DFT results

DD-PBE0+SOC gives KRb5Cu2Br4 [C2/m] a calculated band gap E_g of 3.6 eV.

optPBE-vdW gives ZrCo2 [Fd-3m, No. 227] an average DOS within approximately ±0.2 eV of the Fermi level of 1.302 states/eV per atom.

HISS gives La6Co2Pd [P-31m] an average DOS within approximately ±0.2 eV of the Fermi level of 0.713 states/eV per atom.

DFT (LDA) predicts that FePd2Pt5 [I4/mmm] (at 1.5 GPa) has an atomic volume of 14 Å3/atom.

DFT (PBEsol) predicts that MgZrN2 [I41/amd, No. 141] has an elastic stiffness c13 of 115.0 GPa, an elastic stiffness c33 of 272.5 GPa, an elastic stiffness c44 of 149.9 GPa, a Poisson's ratio (Hill) of 0.214, a polycrystalline longitudinal elastic wave velocity v_l of 8.530 km s⁻¹ and a polycrystalline shear wave velocity of 5.144 km s⁻¹.

rVV10 gives InBi2Se4 [R-3m, No. 166] a formation enthalpy of -0.4 eV/atom.

DFT (r2SCAN) predicts that Pb3Hg3S2Te4 [P4mm, No. 99] has an atomic volume of 30 Å3/atom.

HSE12s predicts that rhombohedral LaAlO3 [R-3c] has an optical absorption threshold at 10 per micron of 6.469 eV, a spectral reflectance at 589 nm of 11.35 %, a refractive index at a wavelength of 589 nm of 2.016, an absorption index k at 589 nm of 0.000, a refractive index at a wavelength of 193 nm of 2.677 and an absorption index k at 193 nm of 0.104. Measurements on it find a refractive index of 2 (single crystal, at 611 nm).

hybrid DFT (HSE06) gives Sr3Al2Cd4 [C2/m, No. 12] a calculated band gap E_g of 0.0 eV.

MS-PBEl predicts that Zr3Se2 [I4/mmm, No. 139] (at 1.5 GPa) has an average DOS within approximately ±0.2 eV of the Fermi level of 0.370 states/eV per atom.

hybrid DFT (HSE06) gives Nb7Ni [Im-3m, No. 229] an incompressibility of 187 GPa.

SevenNet-l3i5 (machine-learned potential) predicts that Cd4OS3 [Pmn21, No. 31] has an atomic volume of 24 Å3/atom.